| formula | space group | case | functional | remark | result |
|---|---|---|---|---|---|
| densified a-SiO2 with one extra Ni atom | - | charge state q = +1, arithmetic mean over cells | r2SCAN+rVV10 on r2SCAN geometries | not checked against measurements; the glass is a bond-switching model | barrier to migrate 10 Å from its lowest site 0.76 eV |
| non-crystalline In–Ga–Zn oxide with [In]:[Ga]:[Zn] = 2:3:1 | - | O atom (bonded to 1 In, 2 Ga and 1 Zn; 2.77 Å from the defect) at an O vacancy holding one H (charge +1; as H on metal; the missing O was bonded to 1 In and 2 Ga; nearest metals Ga at 1.8 Å, In at 1.9 Å, Ga at 2.8 Å, Ga at 3.3 Å and Ga at 3.4 Å) | DFT-r2SCAN | such values missed their lab check; a learned potential made the glass; the sign means little, as η is near 1 | quadrupole coupling C_Q of ¹⁷O -2.53 MHz; field-gradient asymmetry η 0.92 |
| Al(CH2CHCH2)(N(CH3)2)2 on the Al-terminated Ni2Al3(10-11) slab | - | - | detailed balance with unit sticking on r2SCAN+rVV10//rev-vdW-DF2 | the same calculation in rev-vdW-DF2 missed its lab check on binding energies | log10 of the desorption rate constant in s⁻¹ (200 °C) -17.1; log10 of the desorption rate constant in s⁻¹ (300 °C) -10.3; log10 of the desorption rate constant in s⁻¹ (400 °C) -5.5 |
| a-In-Zn-O (cation ratio In:Zn = 1:1) | - | O atom (bonded to 2 In and 2 Zn; 2.93 Å from the defect) at interstitial H (charge +1; as a hydroxyl; nearest metals Zn at 2.3 Å, Zn at 2.3 Å, Zn at 2.6 Å, In at 2.6 Å and In at 2.8 Å) | HSE06 on r2SCAN geometries | such values missed their lab check; a learned potential made the glass | quadrupole coupling C_Q of ¹⁷O 2.88 MHz |
| zinc blende gallium monoarsenide | - | S_{As}-H_{i} associate, charge +1, spin 1/2, about C3v symmetry, nucleus: Ga with 4 As at 2.44 to 2.45 Å, 5.86 Å from the atom with the most spin, mean of 3 alike | DFT-HSE06 | this charge is never the stable one; the isotropic part lacks core polarization | principal ⁶⁹Ga hyperfine value (smallest in size) 17.3 MHz; principal ⁶⁹Ga hyperfine value (middle in size) 17.3 MHz; principal ⁶⁹Ga hyperfine value (largest in size) 21.2 MHz |
| second transition state for cleavage of the Zr–O bond in the ZrO2 cluster model Zr(OH)3-OZr(OH)3 by HF2⁻ in water | - | 6 further explicit waters, etchant at 1 mol/L, a path on which the metal first binds the new group; at this point: Zr-F forms | ωB97M-V/SMD//B3LYP-D4 | - | Zr-O Wiberg bond order (bond to the leaving group) 0.52; intrinsic atomic orbital charge on the central Zr 1.77 e; intrinsic atomic orbital charge on the leaving O -0.83 e; Zr-F Wiberg bond order (forming bond) 0.12 |
| α-quartz SiO2 | P3221 | Ge on Si's site next to interstitial O, in its lowest form at each charge | DFT-HSE06 | not checked against measurements | relaxation volume (charge 0) 17.1 Å³; slope of the formation energy with tensile biaxial strain in the (001) plane (charge 0) -38 meV/%; slope of the formation energy with tensile strain under uniaxial stress along [100] (charge 0, minimum over orientations) -23 meV/%; slope of the formation energy with tensile strain under uniaxial stress along [100] (charge 0, maximum over orientations) -15 meV/% |
| β-ZrF4(100) with one added ZrF4 unit | - | reaction Zr(CH3CN)2* + 4 F* → ZrF4(CH3CN)2(g) at the added Zr atom (originally bonded to 6 F), 1.54 nm² cell | HSE06-D3(BJ)//r2SCAN+rVV10 | not checked against measurements | desorption energy of the etch product 3.06 eV |
| zinc-blende SiGe | F-43m | interstitial vanadium (V, which isn't a vacancy), an ordered alloy, charge 0, spin 1/2, about C3v symmetry, nucleus: Si with 4 Ge at 2.40 Å, 9.93 Å from the atom with the most spin, mean of 3 alike | DD-PBE0 on HSE06 geometries | the ground state is unsure | net spin on the atom (in its Voronoi cell) 0.000 electrons |
| CH2OH adsorbed on Mo(110) precovered with 1.1 PhMe per nm² | - | periodic surface cell of 1.75 square nanometres | rev-vdW-DF2 | this method missed its lab check on clean surfaces; the clean surface's cell may differ in width | change in adsorption energy from the clean surface (positive if weaker) 0.24 eV |
| amorphous In-Zn oxide (In:Zn = 5:1) | - | O atom (bonded to 3 In and 1 Zn at 1.97 to 2.28 Å), defect-free, quenched sample 5 | HSE06 on r2SCAN geometries | such values missed their lab check; a learned potential made the glass | quadrupole coupling C_Q of ¹⁷O 2.43 MHz |
| Ru(CH3C(CH)C(CH2)CH3) adsorbed on Ru/Si-terminated CsCl-type RuSi(110) precovered with 14.4 Si per nm² | - | periodic surface cell of 0.97 square nanometres | rev-vdW-DF2 | the surface itself rearranges; an adsorbed state may be short-lived | shortest bond from adsorbate Ru to surface Si 2.32 Å; shortest bond from adsorbate C to surface Si 1.86 Å; longest C-C bond length within the adsorbate 1.52 Å; longest Ru-C bond length within the adsorbate 2.30 Å |
| 4H-carborundum | P6_3mc | P_{Si}-Ti_{Si} associate, 4H polytype, charge 0, spin 1/2, on the quasi-cubic site of Si and the quasi-cubic site of Si, about C1 symmetry, nucleus: Si with 4 C at 1.87 to 1.90 Å, 3.03 Å from the atom with the most spin | r2SCAN on HSE06 geometries | - | net spin on the atom (in its Voronoi cell) 0.014 electrons |
| gas-phase reaction MoOF4 + Si(NH2)4 → Mo(NHSi(NH2)3)(OH)F4 | - | second reactant: a molecular model of an amino group; surface modeled: silicon nitride | PBE0-D3(BJ)//ωB97X-D3(BJ) | not checked against measurements; the new group bends back onto the metal, which a surface may not allow; a species has a lower, rearranged form | reaction enthalpy at 298 K 33.0 kJ/mol |
| gallium interstitial close to the amorphous Al2O3/amorphous InGaZn4O7 interface | - | 4.7 Å into the amorphous Al2O3 from interface 1, bonded to 5 O at charge +3, bonded to 1 Al + 2 O at charge +1 | DFT-HSE06 | one site in one model; one charge is only metastable; not converged with the cell's size; this method missed its lab check; includes rebonding | mass-weighted displacement ΔQ between the charge states (+3/+1) 20.9 amu^½ Å |
| MgZn3Se4 | P-43m | Sb_{Se}, atomically ordered alloy | DD-RSH-CAM | this method missed its lab check | transition level above valence band (+4/+3) 0.47 eV; transition level below conduction band (+4/+3) 2.90 eV; transition level above valence band (+3/+1) 0.72 eV; transition level below conduction band (+3/+1) 2.66 eV; transition level above valence band (+1/0) 0.96 eV; transition level below conduction band (+1/0) 2.41 eV |